Computed values

MACE-MPA-0 (machine-learned potential) gives monoclinic Fe₂RuCo₅Ni₂ in Cm, monoclinic a shear modulus (VRH average) of 81.04 GPa, a Young's modulus (Voigt–Reuss–Hill average) of 211.5 GPa, a max. Γ phonon freq. (computed cell) of 246.7 cm⁻¹, an E_mix (ref. Fe₃Co₅Ni₂ and Ru₃Co₅Ni₂, both Cm) of 11.62 meV per atom, a polycrystalline Poisson's ratio ν (Hill average) of 0.305 and a polycrystalline longitudinal elastic wave velocity v_l of 5.655 km s⁻¹.
PET-OMAD-S (machine-learned potential) gives tetragonal Ta₈Au in I4/mmm, tetragonal a shear modulus (VRH average) of 49.36 GPa, a Young's modulus (Voigt–Reuss–Hill average) of 136.3 GPa, a C11 of 234.7 GPa, a C12 of 167.1 GPa, a C13 of 169.5 GPa and a C33 of 232.8 GPa.
PET-OMat-S (machine-learned potential) gives monoclinic NbV₇B₈ in C2, monoclinic a shear modulus (VRH average) of 216.5 GPa, a Young's modulus (Voigt–Reuss–Hill average) of 509.1 GPa, a max. Γ phonon freq. (computed cell) of 750.1 cm⁻¹, an E_mix (ref. VB and NbB, both I41/amd) of 33.22 meV per atom, a polycrystalline Poisson's ratio ν (Hill average) of 0.176 and a polycrystalline longitudinal elastic wave velocity v_l of 9.674 km s⁻¹.
MEAM (force field) gives hexagonal Co₅Ni in P6̄2m, hexagonal a shear modulus (VRH average) of 86.24 GPa, a Young's modulus (Voigt–Reuss–Hill average) of 226.4 GPa, a C11 of 323.8 GPa, a C12 of 144.1 GPa, a C13 of 136.1 GPa and a C33 of 330.8 GPa.
MACE-MPA-0 (machine-learned potential) predicts that In6AlGa3P2As8 in C2 has a shear modulus (VRH average) of 25.46 GPa, a Young's modulus (Voigt–Reuss–Hill average) of 66.73 GPa, a max. Γ phonon freq. (computed cell) of 323.8 cm⁻¹, an E_mix (ref. In₃Al₂PAs₄ and In₃Ga₂PAs₄, both Imm2) of 2.419 meV per atom, a polycrystalline Poisson's ratio ν (Hill average) of 0.310 and an empirically predicted hardness H_V of 3.845 GPa.
PBEsol predicts that orthorhombic Sn₂Se₃ in Pnma, orthorhombic has a shear modulus (VRH average) of 14.68 GPa, a Young's modulus (Voigt–Reuss–Hill average) of 37.83 GPa, a polycrystalline Poisson's ratio ν (Hill average) of 0.288, a polycrystalline longitudinal elastic wave velocity v_l of 2.836 km s⁻¹, a S-wave velocity of the polycrystalline material of 1.547 km s⁻¹ and a Debye temperature Θ_D from the average sound velocity of 174.1 K.
PET-OMAD-S (machine-learned potential) gives monoclinic Ga₂Al₃As₅ in Cm, monoclinic a shear modulus (VRH average) of 36.49 GPa, a Young's modulus (Voigt–Reuss–Hill average) of 92.38 GPa, a polycrystalline Poisson's ratio ν (Hill average) of 0.266, an empirically predicted hardness H_V of 5.510 GPa, a polycrystalline longitudinal elastic wave velocity v_l of 5.143 km s⁻¹ and a S-wave velocity of the polycrystalline material of 2.905 km s⁻¹.
r²SCAN predicts that chalcopyrite CdGeP₂ in I4̄2d, tetragonal has a shear modulus (VRH average) of 39.22 GPa, a Young's modulus (Voigt–Reuss–Hill average) of 100.1 GPa, a C11 of 113.4 GPa, a C12 of 53.95 GPa, a C13 of 58.58 GPa and a C33 of 100.6 GPa.